At the r2SCAN+rVV10 level, the band of the rock of GeH3 bonded to Si (mixed with the motion of the slab's own bonds; 4 modes per cell) at the reacting site after the step Ge2H6(g) → GeH3* + GeH3* (at an adatom and the nearest rest atom (bare Si and bare Si)) on 2×2 adatom structure of clean Si(111) (1.5 nm² per periodic cell) (remark: not checked against measurements; the product may have lower forms) shows an out-of-plane IR intensity per cell of 0.0 km/mol.

At the PBEsol level, the band of the torsion of OH bonded to Hf (mixed with the bend of OH bonded to Hf and Si; one mode per cell) at the reacting site after the step O-HfCl2(OH)* + H2O → O-HfCl(OH)2* + HCl (earlier: HfCl4 binds at O-H and loses Cl as HCl, then H2O replaces the grafted group's Cl with OH, releasing HCl) on (101) surface of α-cristobalite SiO2 with 4.9 Q³ silanols/nm² (1.6 nm² per periodic cell) (remark: not checked against measurements; the product may have lower forms; less sure, as it couples to atoms that were held; rough, from few k-points) shows an in-plane IR intensity per cell (x + y) of 130 km/mol.

At the r2SCAN+rVV10 level, the band of the bend of OH bonded to two Hf (mixed with the antisymmetric Hf-O stretch of O bonded to three Hf; the 4th highest in wavenumber of 4 such; one mode per cell) at the reacting site after the step O-H* + O-HfCl3* → (O)2HfCl2* + HCl (earlier: HfCl4 binds at O-H and loses Cl as HCl; one surface proton had also moved) on OH-terminated monoclinic HfO2(001) (7.6 bridging OH nm⁻²) (1.1 nm² per periodic cell) (remark: not checked against measurements; the product may have lower forms) shows an out-of-plane IR intensity per cell of 20 km/mol.